At the r²SCAN+rVV10 level, CaSb2P (P4mm, #99) shows an interband contribution to ε2 at 0.5 eV of 16, an interband contribution to ε2 at 0.75 eV of 11, an interband contribution to ε2 at 1 eV of 12, an interband contribution to ε2 at 1.25 eV of 7.3, an interband contribution to ε2 at 1.5 eV of 6.2 and an interband contribution to ε2 at 2 eV of 6.9.
According to r²SCAN, In4Ni3 (C2/m, #12) has an interband contribution to ε2 at 0.5 eV of 87, an interband contribution to ε2 at 0.75 eV of 35, an interband contribution to ε2 at 1 eV of 25, an interband contribution to ε2 at 1.25 eV of 19, an interband contribution to ε2 at 1.5 eV of 17 and an interband contribution to ε2 at 2 eV of 14.
According to r²SCAN, ordered SrMg0.5Zn1.5Cu2 (P-4m2, #115) has an interband contribution to ε2 at 3 eV of 4.4 and an interband contribution to ε2 at 5 eV of 2.9.
According to r²SCAN, InPd7Se2 (I4/mmm, #139) has an interband contribution to ε2 at 0.5 eV of 58, an interband contribution to ε2 at 0.75 eV of 47, an interband contribution to ε2 at 1 eV of 47, an interband contribution to ε2 at 1.25 eV of 38, an interband contribution to ε2 at 1.5 eV of 31 and an interband contribution to ε2 at 2 eV of 16.
According to r²SCAN, AgCu8 (I4/mmm, #139) has an interband contribution to ε2 at 0.5 eV of 23, an interband contribution to ε2 at 0.75 eV of 4.9, an interband contribution to ε2 at 1 eV of 1.9, an interband contribution to ε2 at 1.25 eV of 0.90, an interband contribution to ε2 at 1.5 eV of 0.66 and an interband contribution to ε2 at 2 eV of 7.1.
At the r²SCAN level, ZnIr2Si (P4/mmm, #123) shows an interband contribution to ε2 at 3 eV of 12 and an interband contribution to ε2 at 5 eV of 7.3.
According to r²SCAN, Nb4GeC2As (P-6m2, #187) has an interband contribution to ε2 at 3 eV of 15 and an interband contribution to ε2 at 5 eV of 11.
At the r²SCAN+rVV10 level, IrCa3 (Cmcm, #63) shows an interband contribution to ε2 at 0.5 eV of 26, an interband contribution to ε2 at 0.75 eV of 25, an interband contribution to ε2 at 1 eV of 25, an interband contribution to ε2 at 1.25 eV of 25, an interband contribution to ε2 at 1.5 eV of 16 and an interband contribution to ε2 at 2 eV of 14.
At the r²SCAN level, IrLaC2 (Amm2, #38) shows an interband contribution to ε2 at 3 eV of 11 and an interband contribution to ε2 at 5 eV of 7.0.
At the r²SCAN level, Pt6Zn5Ge (Immm) shows an interband contribution to ε2 at 3 eV of 10 and an interband contribution to ε2 at 5 eV of 6.9.
At the r²SCAN level, GaPdY2 (P4/mmm, #123) shows an interband contribution to ε2 at 0.5 eV of 68, an interband contribution to ε2 at 0.75 eV of 44, an interband contribution to ε2 at 1 eV of 30, an interband contribution to ε2 at 1.25 eV of 24, an interband contribution to ε2 at 1.5 eV of 23 and an interband contribution to ε2 at 2 eV of 17.
At the r²SCAN level, Au5AgCu6 (Cmmm, #65) shows an interband contribution to ε2 at 0.5 eV of 36, an interband contribution to ε2 at 0.75 eV of 14, an interband contribution to ε2 at 1 eV of 5.5, an interband contribution to ε2 at 1.25 eV of 2.8, an interband contribution to ε2 at 1.5 eV of 2.0 and an interband contribution to ε2 at 2 eV of 6.3.
At the r²SCAN level, Ca2Rh5AgSi2 (P4/mbm) shows an interband contribution to ε2 at 0.5 eV of 43, an interband contribution to ε2 at 0.75 eV of 32, an interband contribution to ε2 at 1 eV of 20, an interband contribution to ε2 at 1.25 eV of 25, an interband contribution to ε2 at 1.5 eV of 20 and an interband contribution to ε2 at 2 eV of 21.
At the r²SCAN level, TiPt12Ga3 (P4/mmm) shows an interband contribution to ε2 at 3 eV of 21 and an interband contribution to ε2 at 5 eV of 6.5.
According to r²SCAN, Mg3Zn (Cmcm) has an interband contribution to ε2 at 3 eV of 4.2 and an interband contribution to ε2 at 5 eV of 0.86.
At the r²SCAN level, GaZnPdNi (F-43m, #216) shows an interband contribution to ε2 at 3 eV of 8.1 and an interband contribution to ε2 at 5 eV of 7.0.
According to r²SCAN, ZrSe (P63/mmc) has an interband contribution to ε2 at 3 eV of 10 and an interband contribution to ε2 at 5 eV of 6.2.
At the r²SCAN level, RhTiGe (P-62m, #189) shows an interband contribution to ε2 at 0.5 eV of 43, an interband contribution to ε2 at 0.75 eV of 34, an interband contribution to ε2 at 1 eV of 33, an interband contribution to ε2 at 1.25 eV of 30, an interband contribution to ε2 at 1.5 eV of 28 and an interband contribution to ε2 at 2 eV of 22.
At the r²SCAN level, InAgPtPd (F-43m, #216) shows an interband contribution to ε2 at 3 eV of 7.3 and an interband contribution to ε2 at 5 eV of 5.5.
At the r²SCAN+rVV10 level, Eu4Bi2O (I4/mmm) shows an interband contribution to ε2 at 0.5 eV of 16, an interband contribution to ε2 at 0.75 eV of 15, an interband contribution to ε2 at 1 eV of 11, an interband contribution to ε2 at 1.25 eV of 5.9, an interband contribution to ε2 at 1.5 eV of 5.9 and an interband contribution to ε2 at 2 eV of 5.8.
At the r²SCAN level, Zn4Ca3 (Cmcm, #63) shows an interband contribution to ε2 at 3 eV of 6.8 and an interband contribution to ε2 at 5 eV of 4.4.
At the r²SCAN level, Ir4ZrCaSi4 (P4/mmm, #123) shows an interband contribution to ε2 at 0.5 eV of 57, an interband contribution to ε2 at 0.75 eV of 44, an interband contribution to ε2 at 1 eV of 22, an interband contribution to ε2 at 1.25 eV of 19, an interband contribution to ε2 at 1.5 eV of 19 and an interband contribution to ε2 at 2 eV of 15.
At the r²SCAN level, CaZnSi (P63/mmc) shows an interband contribution to ε2 at 3 eV of 7.8 and an interband contribution to ε2 at 5 eV of 7.7.
According to r²SCAN+rVV10, BaLiTe2 (P4/nmm, #129) has an interband contribution to ε2 at 0.5 eV of 0.21, an interband contribution to ε2 at 0.75 eV of 0.09, an interband contribution to ε2 at 1 eV of 0.11, an interband contribution to ε2 at 1.25 eV of 0.37, an interband contribution to ε2 at 1.5 eV of 0.51 and an interband contribution to ε2 at 2 eV of 0.69.